First-principles data

PbHg2SeTe2 (No. 8) / PBEsol / volume 32.5 Å³/atom
ZrCuSiAs (P4/nmm), Hf substituting for Zr, 25% Hf / PBE / density of states within about 0.4 eV of the Fermi level 0.209 states/eV per atom
MoSeTe (P-3m1), sheet, 1 layer / HSE06@PBE (remark: doubtful) / ionization potential 5.60 eV
Al2SeS (No. 160), neutral Al self-interstitial, simulation box of 28 atoms / LDA / calculated widest gap near the Fermi level 0.718 eV / calculated gap between filled and empty levels 0.000 eV
TaVRu2 intermetallic (No. 123), (110) face, 8.3 Å thick / PBEsol / work function 4.80 eV
Pb3Sn2S2Se3(11-20) surface (No. 166), 4.3 Å thick / PBE / mean distance to the nearest neighbour 2.740 Å / distance between the film's outermost nuclei 2.160 Å / shortest distance between two atoms 2.627 Å
γ-ZrH(101) surface (No. 131), 8.2 Å thick / PBE / density of states within about 0.2 eV of the Fermi level 0.868 states/eV per atom
C (Fd-3m), P substituting for C, 1 in 54 / PBE / lattice constant a 3.604 Å / mean distance from the doped site to its 4 nearest neighbours 1.709 Å / change in volume per atom 2.873 %
Zn2PI(11-20) surface (No. 160), 6.0 Å thick / PBE / calculated band gap 2.06 eV
Sc2InN3 (scandium indium nitride) (No. 139), Al atom occupying a Sc lattice site, 1 of 10 replaced / r2SCAN / lattice constant a 3.209 Å / lattice constant c 13.65 Å / mean distance from the doped site to its 6 nearest neighbours 2.173 Å / change in volume per atom -1.571 %
Mn2Fe3 intermetallic (No. 12) / PBEsol / density of states within about 0.2 eV of the Fermi level 1.615 states/eV per atom
La2Pd2Cd intermetallic (No. 127) / revPBE / density of states within about 0.4 eV of the Fermi level 0.643 states/eV per atom
HfSnS4 (hafnium tin sulfide) (No. 74), (110) face, 5.1 Å thick / rev-vdW-DF2 / ionization potential 6.11 eV
fluorite-type CoSi2, neutral interstitial B atom, simulation box of 48 atoms / PBEsol / density of states within about 0.4 eV of the Fermi level 0.278 states/eV per atom
Al4TeSe2S (P3m1), Br substituting for Se (site 2 of 2), 1 in 8 / PBE+D3(BJ) (remark: doubtful: the moment doesn't fit the electron count, so bands are partly filled on this k-mesh) / net spin moment of the cell 0.779 μB / largest spin moment on one atom 0.040 μB
Y2ScInN4 (yttrium scandium indium nitride) (No. 139), (100) face, 4.8 Å thick / PBE / ionization potential 3.27 eV